| crystal | space group | system | functional | remark | result | expt. |
|---|---|---|---|---|---|---|
| AgAlSnS$_4$ | I$\bar{4}$ | - | DFT (LDA) | - | mean electron mass 0.24 m_e | - |
| Al$_2$B$_4$As$_3$PSb$_2$ | Cm | - | DFT-HSE06 | - | calculated band gap 1.13 eV | - |
| MgSiF$_6$ (magnesium hexafluorosilicate) | Fm$\bar{3}$m | - | DFT (LDA) | doubtful | hole mass (harmonic mean over directions) 2.573 m_e | - |
| NaSrIrH$_6$ | P3m1 | - | DFT-r2SCAN | - | energy of formation -0.57 eV/atom | - |
| MgAl$_2$O$_4$ (magnesium aluminate) | R3m | - | GAM | - | energy relative to the Fd-3m structure 44.34 meV/atom | - |
| TiIrRhIn | I$\bar{4}$m2 | -1% biaxial strain parallel to (001) | DFT-PBEsol | - | density of states within about 0.2 eV of the Fermi level 0.314 states/eV per atom; mean Fermi velocity 6.390 10⁵ m/s; energy relative to the unstrained cell 2.664 meV/atom; mean in-plane stress, positive in tension -2.630 GPa | - |
| RhPt3 | Pmmm | - | DFT-r2SCAN | - | lattice constant a 2.766 Å; lattice constant b 3.903 Å; lattice constant c 5.537 Å; density 19.12 g/cm³; mean distance to the nearest neighbour 2.737 Å | - |
| TlAsTe2 | R3m | - | DFT-PBEsol | - | bulk modulus 39 GPa | - |
| VMoPd | P4/nmm | - | DFT-PBEsol | - | bulk modulus 232 GPa | - |
| stannite-type copper cadmium tin selenide | - | uniaxial strain ε = +1.5% along [001] | PET-MAD-S 1.6 (machine-learned potential) | - | energy relative to the unstrained cell 0.621 meV/atom; uniaxial stress, positive in tension 0.530 GPa | - |
| TaGe$_2$ (tantalum digermanide) | I4/mmm | using the MoGe$_2$ cell parameters | rev-vdW-DF2 | - | density of states within about 0.2 eV of the Fermi level 0.263 states/eV per atom; mean Fermi velocity 8.059 10⁵ m/s | - |
| Fe$_2$Ni$_3$Au | P4/mmm | using the Fe$_2$Ni$_3$Cu cell parameters | DFT-PBEsol | - | density of states within about 0.2 eV of the Fermi level 0.712 states/eV per atom; spin polarisation near the Fermi level -32.15 %; largest spin moment on one atom 2.477 μB | - |
| Ni$_2$Ge (dinickel germanide) | P6$_3$/mmc | (11$\bar{2}$0) plane strained biaxially by +1%, remaining dimensions unchanged | PET-OMat-S (machine-learned potential) | - | lowest optical phonon at the zone centre (negative if imaginary) 86.43 cm⁻¹ | - |
| PdCu$_4$Sb | F$\bar{4}$3m | at p = 12 GPa | DFT-PBEsol | without LO-TO splitting | top optical phonon 386 cm-1 | - |
| Cd$_2$Si$_2$P$_3$Sb | C2 | - | r2SCAN+rVV10 | - | energy of formation -0.16 eV/atom | - |
| D03-ordered triiron aluminide | - | +3.6% biaxial strain parallel to (111) | DFT-r2SCAN | - | net moment 1.91 μB/atom | unstrained Fe3Al (Fm-3m): saturation moment per atom 1.3 μB |
| BaScGaTe$_4$ | P$\bar{4}$2m | using the BaAlGaTe$_4$ cell parameters | DFT-HSE06 | - | calculated smallest direct gap 2.450 eV | - |
| Ba$_4$Mg$_4$CuAg$_3$ | I4mm | - | DFT-r2SCAN | - | density 4.541 g/cm³; mean distance to the nearest neighbour 3.032 Å; lattice constant a 6.518 Å; lattice constant c 17.79 Å; mean distance from Cu to its 4 nearest neighbours 2.757 Å; mean distance from Ag to its 4 nearest neighbours 2.882 Å | - |
| Li4Ba2Ca2SbAs3 | Cm | - | DFT-r2SCAN | - | hole mass (harmonic mean over directions) 0.228 m_e; highest zone-centre vibration of the computed cell 412.3 cm⁻¹; energy of mixing from Li2BaCaAs2 and Li2BaCaSb2 in the P-3m1 structure 11.69 meV/atom | - |
| Y2LuInO | P4/mmm | at 15 GPa | r2SCAN+rVV10 | - | volume 18.4 Å³/atom | - |
| Mn$_5$Pt | Cmmm | - | PET-OMat-S (machine-learned potential) | - | volume 12.9 Å³/atom | - |
| CaMgScWO$_6$ | Cm | - | r2SCAN+D3(BJ) | - | density of states within about 0.2 eV of the Fermi level 0.437 states/eV per atom | - |
| ClF5 | Cmc21 | - | r2SCAN+D3(BJ) | - | density 2.592 g/cm³; mean distance to the nearest neighbour 1.661 Å; lattice constant a 6.152 Å; lattice constant b 7.113 Å; lattice constant c 7.640 Å; mean distance from the Cl site to its 5 nearest neighbours 1.672 Å | - |
| LiHfIrGe | F$\bar{4}$3m | - | DFT (LDA) | - | bulk modulus 178 GPa | - |
| Ni$_4$N (tetranickel nitride) | Pm$\bar{3}$m | - | DFT-r2SCAN | - | net moment 0.38 μB/atom | - |
| LaAgCdSb$_2$ | P3m1 | - | DFT (LDA) | doubtful: the gap is so narrow that the bands may be crossed or inverted | calculated smallest direct gap 0.340 eV | - |
| LaLuO$_3$ (lanthanum lutetium oxide) | P6$_3$/mmc | - | DFT-PBEsol | - | elastic constant C13 90.74 GPa; elastic constant C33 198.3 GPa; elastic constant C44 65.88 GPa; Poisson's ratio (Hill average) 0.312; longitudinal speed of sound in a polycrystal 5.372 km/s; transverse speed of sound in a polycrystal 2.810 km/s | - |
| W$_2$MoSnC$_4$ | P3m1 | - | r2SCAN+rVV10 | - | energy of formation 0.50 eV/atom | - |
| K$_3$NaS$_2$ | P$\bar{4}$m2 | - | r2SCAN+D4 | doubtful: it includes the strain energy of another functional's geometry | energy of formation -1.24 eV/atom | - |
| ZnSiN2 | R3m | at 2.5 GPa | DFT-r2SCAN | - | change in volume -1.297 % | - |
| MgZn$_3$Te$_4$ | R3m | - | DFT-HSE06 | - | energy of formation -0.71 eV/atom | - |
| CdY2Ag | P4/mmm | - | DFT-r2SCAN | without LO-TO splitting | top optical phonon 145 cm-1 | - |